{"formula": "MoS2/WS2/WS2 trilayer with AbA BaB AcA stacking (bottom to top)", "case": "sites lettered from the bottom, anions in capitals, strained to a common lattice", "xc": "rev-vdW-DF2 with spin-orbit coupling", "remark": "not checked against measurements", "share of the conduction band minimum on layer 2 from the bottom [%]": 0.00, "share of the conduction band minimum on layer 3 from the bottom [%]": 0.00}
{"formula": "mirror-symmetric WSe2/MoSe2/WSe2 trilayer in the AbA/BcB/AbA configuration", "case": "sites lettered from the bottom, anions in capitals, strained to a common lattice", "xc": "rev-vdW-DF2 with spin-orbit coupling", "remark": "not checked against measurements", "share of the conduction band minimum on layer 2 from the bottom [%]": 52, "share of the conduction band minimum on layer 3 from the bottom [%]": 24}
{"formula": "3-layer stack of α-In2Se3 (fourfold side down) in AbBcA CbBaC AbBcA stacking", "case": "sites lettered from the bottom, anions in capitals", "xc": "rev-vdW-DF2 with spin-orbit coupling", "remark": "not checked against measurements; rough, as the gap is nearly or fully closed", "share of the conduction band minimum on layer 2 from the bottom [%]": 4, "share of the conduction band minimum on layer 3 from the bottom [%]": 63}
{"formula": "stack of α-In2Se3-type In2S3 (fourfold side up), α-In2Se3-type In2S3 (fourfold side down) and α-In2Se3-type In2S3 (fourfold side down) (bottom to top) in AcBbA BcCaB CaAbC stacking", "case": "sites lettered from the bottom, anions in capitals", "xc": "r2SCAN+rVV10", "remark": "not checked against measurements; rough, as the gap is nearly or fully closed", "share of the conduction band minimum on layer 2 from the bottom [%]": 54, "share of the conduction band minimum on layer 3 from the bottom [%]": 3}
{"formula": "a stack of α-In2Se3-type Ga2Se3 (fourfold side down), α-In2Se3-type Ga2Se3 (fourfold side up) and α-In2Se3-type Ga2Se3 (fourfold side down) (bottom to top) in AbBcA BaCcB CaAbC stacking", "case": "sites lettered from the bottom, anions in capitals", "xc": "HSE06 on r2SCAN+rVV10 geometries", "remark": "not checked against measurements", "share of the conduction band minimum on layer 2 from the bottom [%]": 46, "share of the conduction band minimum on layer 3 from the bottom [%]": 39}